Computed values

Formula	System	Theory	Remark	Result
amorphous SiO2 with 4.1 OH/nm²	tris(methylcyclopentadienyl)yttrium adsorbed, 1.45 nm² cell	r²SCAN+rVV10	not checked against measurements; one patch of a glass that a learned potential made; the slab has a lower form	molecular adsorption energy (negative if bound) -1.41 eV
hydroxylated monoclinic HfO2(-111), with 2.3 terminal OH and 2.3 bridging OH per nm²	reaction Ru(dmbd)(CO)3 → Ru(dmbd)(CO)2* + CO (Ru(dmbd)(CO)3 = tricarbonyl(2,3-dimethylbutadiene)ruthenium), 1.31 nm² cell, gas at 10 Pa	transition-state theory on HSE06-D3(BJ)//r²SCAN+rVV10	r2SCAN+rVV10 missed its lab check on sticking probabilities; with estimated vibrations	Arrhenius activation energy of the reaction from the adsorbed state (250 °C) 1.49 eV; log10 of the rate constant of the reaction from the adsorbed state in s⁻¹ (250 °C) -0.8; log10 of the reverse rate constant in s⁻¹ (250 °C) 4.2; log10 of the reaction probability per collision (250 °C) -9.9
clean (100) surface of TiN	MoOCl4 adsorbed on a full inhibitor layer of 3-hexyne (bound by hexyne → C6H9* + ½ H2; 2.8 per nm²), less one molecule per cell,, 1.78 nm² cell, gas at 10 Pa	transition-state theory on r²SCAN+rVV10	not checked against measurements; its electronic state is in doubt; with estimated vibrations	log10 of the equilibrium fractional coverage by the intact molecule, ignoring reactions (400 °C) 0.0
clean W(110)	Mo(CO)6 adsorbed on a full inhibitor layer of benzenethiol (bound by PhSH → C6H5S* + ½ H2; 2.0 per nm²), 1.48 nm² cell	r²SCAN+rVV10	-	shortest distance from the molecule's O to an inhibitor's H 2.49 Å; height of the precursor's Mo above the undisturbed layer's top heavy atom 4.1 Å; net Bader charge of the adsorbed molecule -0.04 e